cleavage of bromine from surface-bound SiHBr₃, with SiHBr₂ and Br both staying adsorbed, on tetragonal MoSi₂(112) terminated by silicon
functional: rev-vdW-DF2
remark: not checked against measurements
reaction energy (each species adsorbed separately): -1.43 eV

scission of surface-bound CCHC(CC)CHCHCC into surface-bound CCHCCHCHCC and C2 on Ru(0001) predosed with O to 7.9 atoms/nm², slab area 1.02 × 10⁻¹⁴ cm² per cell
functional: harmonic transition-state theory on optB88-vdW//rev-vdW-DF2
remark: the same calculation in rev-vdW-DF2 missed its lab check on clean surfaces' barriers; the layer rearranges into a higher form than its reference, and a lower one may exist
log10 of the forward rate constant in s⁻¹ (200 °C): -2.8
log10 of the forward rate constant in s⁻¹ (300 °C): 0.0
log10 of the forward rate constant in s⁻¹ (400 °C): 2.0
log10 of the backward rate constant in s⁻¹ (300 °C, per site at unit coverages): 7.0

a-In-Ga-O (cation ratio In:Ga = 3:1), In atom (bonded to 5 O; 2.63 Å from the defect) at an O vacancy (charge +2; the missing O was bonded to 3 In; nearest metals In at 2.3 Å, In at 2.5 Å, In at 2.6 Å, In at 2.6 Å and Ga at 3.5 Å)
functional: HSE06 on r2SCAN geometries
remark: such values missed their lab check, which had only other elements; a learned potential made the glass
quadrupole coupling C_Q of ¹¹⁵In: 298 MHz

fcc Ir(111)/TiN(111)/fcc Ir(111) junction with 3 atomic layers of N-terminated rock-salt TiN, stacking sequence from the bottom, 16:13:16 surface-cell match, coherency strain at most 0.5%, relative azimuthal rotation of close-packed rows between neighbours 14° then 14°, untwinned leads of identical orientation
functional: GGA-PBEsol
remark: the same calculation in r2SCAN missed its lab check; an idealized interface
work of adhesion (between the TiN and the upper Ir): 3.01 J/m²

α-aluminium oxide (space group R-3c), P incorporated on the Al sublattice, net charge +2 per defect, number density 1 x 10^20/cm^3, scattering by free charge carriers excluded
functional: HSE06 (partly with r2SCAN force constants) + T-matrix and Boltzmann transport
remark: the same calculation in r2SCAN missed its lab check on dopants that give free carriers; the defect's scattering is probably a little low
lattice thermal conductivity at 300 K (perpendicular to c): 32.7 W/(m K)
lattice thermal conductivity at 300 K (along c): 34.4 W/(m K)

(122) twin boundary of NiSi in its MnP-type structure
functional: GGA-PBEsol
remark: not checked against measurements
grain boundary energy: 0.986 J/m²

magnesia, pair made of an O vacancy and a Mg vacancy, charge -1, spin 1/2, about C4v symmetry, nucleus: O with 6 Mg at 2.09 to 2.14 Å, 2.09 Å from the atom with the most spin, mean of 4 alike
functional: r2SCAN on HSE06 geometries
remark: in a test radical the isotropic part was over 25% off the all-electron value
isotropic ¹⁷O hyperfine coupling a: -23.3 MHz
axial ¹⁷O hyperfine coupling b (A∥ = a + 2b): -3.93 MHz

wurtzite Al0.67Sc0.33N with compensating vacancies on 2.08% of the cation sites and compensating vacancies on 2.08% of the N sites, stress-free, one quasi-random Al31Sc16N47 cell, uniform polarization reversal through the layered hexagonal structure
functional: HSE06 on r2SCAN+rVV10 geometries
remark: not checked against measurements
switching barrier: 55.3 meV per formula unit

bixbyite indium sesquioxide, pair made of interstitial O and Hf incorporated on the In sublattice, charge +1, C1 symmetry, local vibrational mode: the highest of 2, mainly a stretch of O-O
functional: r²SCAN
remark: its lab check passed, but had no case like this
harmonic wavenumber: 916 cm-1
harmonic wavenumber (¹⁸O in place of ¹⁶O at the defect's O): 891 cm-1
harmonic wavenumber (¹⁸O in place of ¹⁶O at an O 1.48 Å from the defect's O): 890 cm-1

gaseous PH2(NMe2), name: (dimethylamino)phosphine
functional: ωB97M-V without VV10//ωB97X-D3(BJ)
dipole moment: 1.32 D

hydroxylated monoclinic ZrO2(-111), with 4.5 bridging OH per nm², carrying the product of O-H* + Ru(tmm)(CO)3 → O-Ru(CO)3(tmm·H)*, reaction Ru(CO)3(tmm·H)* + H2 → Ru(CO)2(tmm·H)(H2)* + CO, 1.33 nm² cell, gas at 10 Pa
functional: transition-state theory on r2SCAN+rVV10
remark: not checked against measurements; a lower path may exist; the ligand could probably leave far faster unaided
log10 of the net rate per site in s⁻¹, ignoring competing reactions (150 °C): -6.8
log10 of the net rate per site in s⁻¹, ignoring competing reactions (250 °C): -4.4
log10 of the net rate per site in s⁻¹, ignoring competing reactions (350 °C): -2.7
log10 of the net rate per site in s⁻¹, ignoring competing reactions (450 °C): -1.6

•N=Si2 center near the interface of Si₂N₂O on Si(001), 0.9 Å into the amorphous Si2N2O from interface 1, total charge 0, reaction: N-H → bare N + H in a nearby bond
functional: HSE06 + transition-state theory with a kT/h prefactor
remark: one path at one site in one model; the bonds that change differ from those named; not checked against measurements
log10 of the zero-point-corrected forward rate per second (at 125 °C): -18.2
log10 of the zero-point-corrected forward rate per second (at 400 °C): -5.3

copper (space group Fm-3m), substitutional Mg on the Cu site at the maximum of the generalized stacking fault energy (GSFE) curve for 1/6[11-2] slip on the (111) plane
functional: PBEsol on r2SCAN geometries
remark: not checked against measurements
segregation energy (on the site nearest the fault plane, negative if bound): -0.079 eV

an isolated pair of neutral Sc and Sr atoms, lowest electronic state found, spin-unrestricted
functional: scalar-relativistic Hartree-Fock
remark: unlike r2SCAN's
net number of unpaired spins (0.35 Å apart): 3
net number of unpaired spins (1 Å apart): 5
net number of unpaired spins (2 Å apart): 1
net number of unpaired spins (2.2 Å apart): 1
net number of unpaired spins (2.4 Å apart): 1

amorphous InGaZnO4, O atom (bonded to 2 In and 1 Ga; to 3 In and 1 Ga without the defect; 3.90 Å from the defect) at interstitial H (charge +1; as a hydroxyl; nearest metals Ga at 2.4 Å, Ga at 2.5 Å, In at 2.5 Å, In at 2.6 Å and Zn at 3.3 Å)
functional: LAK on r2SCAN geometries
remark: such values missed their lab check; a learned potential made the glass
quadrupole coupling C_Q of ¹⁷O: -2.89 MHz

LiRuIn₂ (space group Fm-3m)
functional: PBEsol + Boltzmann transport
remark: the same calculation in r2SCAN missed its lab check
electron mean free path at 295 K, as ρλ over the phonon-limited resistivity: 9.66 nm
current-weighted electron mean free path at 295 K: 10.5 nm